Within LDA, the (11-20) surface of α-Ti (P63/mmc) (7.3 Å film) is found to have a workfunction of 3.23 eV. As measured, Ti (P63/mmc) has a work function of 4.33 eV (clean surface in vacuum).
a hexagonal VWN2(11-20) slab (P-6m2, hexagonal) (8.5 Å thick film) was studied in PBE, where its mean nearest-neighbour distance equals 2.051 Å, its slab thickness between the outermost nuclei equals 6.874 Å and its closest atom–atom distance equals 1.954 Å.
Within PET-OMat-S (machine-learned potential), a neutral vacancy on the antimony sublattice (VSb) in hexagonal Pd2BiSb (P-6m2, hexagonal) (32-atom cell, μ_i = μ_i(pure element)) is found to have a defect formation energy of 1.53 eV.
Within PBEsol, monoclinic ordered Ga0.6Al0.4P0.2As0.8 (Cm, monoclinic) is found to have a ΔH_f of -0.39 eV/atom.
Within PBEsol, a beta-SiC(110) slab (H-terminated 9.3 Å slab) is found to have an ionization potential (IP) of 4.99 eV.
Within PBEsol, triclinic Na3LiInVO6 (P1, triclinic) (remark: doubtful: the cell and its end members may not have kept one structure) is found to have a mixing enthalpy with respect to Cm Li4InVO6 and Cm Na4InVO6 of 28.38 meV per atom.
Within r²SCAN, a neutral F interstitial in CdZn2Te3 (P3m1) (24-atom cell, from the pure elements) is found to have a defect formation energy of -2.03 eV.
Within PBE, orthorhombic Y4O4TeSe (Cmmm, orthorhombic) (remark: doubtful) is found to have a CBM effective mass of 2.68 m₀.
orthorhombic GaN (Cmc21, orthorhombic) (+1.5% biaxial strain in the (11-20) plane) was studied in PBE, where its theoretical width of the largest electronic gap close to E_F equals 1.486 eV and its theoretical energy separation between the highest filled and lowest empty states equals 1.486 eV. When unstrained GaN (hexagonal, P63mc) is measured, the band gap is 3.4 eV.
Within PBE0@PBE, monoclinic Al6P4SbAs (Cm, monoclinic) is found to have a theoretical smallest direct gap of 2.390 eV.
Within TPSS, diaspore (HAlO2) (Pnma) is found to have a theoretical smallest direct gap of 6.169 eV.
Within r²SCAN, V substituting for Hf (next to 1 C and 2 N) in Hf4CN (Cmmm) (12.5% V) is found to have an average DOS within approximately ±0.4 eV of the Fermi level of 0.423 states/eV per atom.
A freestanding sheet of monoclinic PdZrWS6 (Cm, monoclinic) (2 ML) was studied in PBE+D3(BJ) (remark: doubtful), where its workfunction equals 5.86 eV.
A neutral vanadium-on-niobium antisite in trigonal NbVC (P3m1, trigonal) (supercell of 27 atoms) was studied in PBE, where its average DOS within approximately ±0.4 eV of the Fermi level equals 0.625 states/eV per atom.
A freestanding sheet of rhombohedral Sc2Se2Te (R3m, rhombohedral) (2 ML) was studied in rev-vdW-DF2 (remark: doubtful), where its electron affinity (EA) equals 5.29 eV.
A neutral tantalum-on-aluminum antisite (TaAl) (next to 4 Al, 4 Ta and 4 Ti) in monoclinic TiTaAl2 (C2/m, monoclinic) (36-atom cell, μ_i = μ_i(pure element)) was studied in PET-OMat-S (machine-learned potential), where its defect formation energy equals 0.76 eV.
orthorhombic Si6C5Ge (Pmm2, orthorhombic) was studied in PBEsol, where its average DOS within approximately ±0.4 eV of the Fermi level equals 0.085 states/eV per atom.
Within PBE, a CrB-type VB(001) slab (Cmcm, orthorhombic) (7.4 Å thick film) is found to have an average DOS within approximately ±0.2 eV of the Fermi level of 0.425 states/eV per atom.
an orthorhombic Cd2ZnS2Se(010) slab (Imm2, orthorhombic) (12.1 Å thick film) was studied in Stillinger-Weber (force field), where its surface energy σ equals 0.93 J/m².
A freestanding sheet of GeBi2Te4 (at an in-plane biaxial strain of +1%) was studied in HSE06, where its electron affinity (EA) equals 4.26 eV.
Within PBEsol, a cubic Au(111) slab (Im-3m, cubic) (3.7 Å thick film) is found to have a surface energy σ of 1.33 J/m². Measurements on Au (fcc, Fm-3m) find a mean surface energy of 1.4 J/m² (solid surface tension).
a rhombohedral ordered In0.5Al0.5P0.5Sb0.5(11-20) slab (R3m, rhombohedral) (6.3 Å thick film) was studied in LDA, where its electron affinity (EA) equals 5.08 eV.
Within PBEsol, a boron-on-germanium substitution (BGe) (6-fold site) in orthorhombic ordered Ge1.5Si1.5N4 (Imm2, orthorhombic) (1-in-6 replacement) is found to have a total spin moment per cell of 0.998 μB and a maximum atom-resolved spin moment of 0.176 μB.
Within PBE, the (110) surface of Mo (Im-3m) (8.9 Å film) is found to have an average DOS within approximately ±0.2 eV of the Fermi level of 0.970 states/eV per atom.